Calculated properties

Formula & Space group & Case & Method & Frequency below which heat is carried (50%) [cm-1] & Frequency below which heat is carried (90%) [cm-1] \\
\hline
CuO₂Rb₃ & P2₁/c & temperature: 300 K & r²SCAN & 25 & 92 \\
CoNi₂O₆Te & R3 & temperature: 300 K & r2SCAN+U & 69 & 142 \\
AuCrF₆ & R-3 & temperature: 600 K & r2SCAN+U & 47 & 91 \\
CsCoCl3 & P63/mmc & at 300 K & r2SCAN+U+rVV10 & 49 & 158 \\